LAK on r2SCAN geometries gives an O atom (bonded to 1 In, 1 Ga and 1 Zn; 3.71 Å from the defect) at an O vacancy (charge +2; the missing O was bonded to 2 In and 1 Ga; nearest metals Ga at 1.7 Å, In at 2.5 Å, In at 2.7 Å, Zn at 3.1 Å and In at 3.4 Å) in InGaZnO4 (amorphous, low density, 4.75 g/cm³) (remark: such values missed their lab check; a learned potential made the glass) a C_Q (e²qQ/h) of ¹⁷O of 5.72 MHz. r²SCAN predicts that an O atom (bonded to 1 In, 1 Ga and 1 Zn; 2.73 Å from the defect) at an O vacancy holding two H (charge 0; as two H on metals; the missing O was bonded to 2 In and 1 Zn; nearest metals In at 2.0 Å, Zn at 2.3 Å, In at 2.4 Å, Ga at 2.8 Å and Ga at 3.4 Å) in amorphous In-Ga-Zn oxide (In:Ga:Zn = 3:2:1) (remark: such values missed their lab check; a learned potential made the glass) has a C_Q (e²qQ/h) of ¹⁷O of -3.72 MHz and an EFG asymmetry parameter η of 0.70. LAK on r2SCAN geometries gives an O atom (bonded to 3 In and 1 Zn; to 4 In without the defect; 3.69 Å from the defect) at interstitial H (charge -1; as a hydroxyl; nearest metals In at 2.7 Å, In at 2.8 Å, In at 2.9 Å, Ga at 2.9 Å and Zn at 3.1 Å) in amorphous mixed oxide of indium, gallium and zinc in the atomic proportions 3:1:1 (remark: such values missed their lab check; a learned potential made the glass; it may ionize in a larger cell; metals trap two of the electrons, and in HSE06 such forms are almost never as stable as charge +1; includes a lasting rearrangement of the glass) a C_Q (e²qQ/h) of ¹⁷O of -1.94 MHz.